DFT results

PBE predicts that a neutral H interstitial in CaFCl in P63/mmc (24-atom cell, from the pure elements) has an E_f of 2.6 eV. r²SCAN predicts that a neutral tantalum vacancy in TaSnS2 in P63/mmc (32 atoms per supercell, pure elements as reference) has an E_f of 4.6 eV. RPBE+D3 gives the (001) surface of In2B in Pnnm (9.5 Å film) (remark: doubtful: it includes the strain energy of another functional's geometry) an E_surf of 0.8 J/m^2. PBEsol predicts that a 2D form of InGa5Se3Te2S (remark: doubtful) has an ionization potential (IP) of 5.5 eV. HSEsol predicts that the (100) GeSiN2O surface in P21 (slab thickness = 9.6 Å) has an ionization potential (IP) of 7.7 eV. HSE06@PBE predicts that BiSb3Se2Te4 in Pm has a theoretical electronic band gap of 0.4 eV. HSE06 predicts that the (11-20) wurtzite BN surface (slab thickness = 6.4 Å) has a CBM depth below vacuum of 2.3 eV. As measured, BN (cubic, F-43m) has an electron affinity of -0.3 eV. WC gives the (11-20) θ-TaN surface (slab thickness = 13.2 Å) a work function Φ of 4.5 eV. Experimentally, TaN (phase not stated) has a work function of 4.3 eV (film, approximate, gate metal). LDA gives SrBaNb2O6 in P4/mmm an electronic DOS in a window of about ±0.4 eV centered on the Fermi energy of 0.232 states/eV per atom. WC predicts that the (11-20) GaAlNP surface in R3m (slab thickness = 5.3 Å) has a CBM depth below vacuum of 4.7 eV. rVV10 gives a 2D form of ZnWO4 in C2/c (2 monolayers) an ionization potential (IP) of 7.7 eV. LDA predicts that an arsenic-on-selenium substitution (site 2 of 2) in MoSSe in P-6m2 (1 in every 12 substituted) (remark: doubtful: it includes the strain energy of another functional's geometry) has a substitution energy E_sub of 1.5 eV.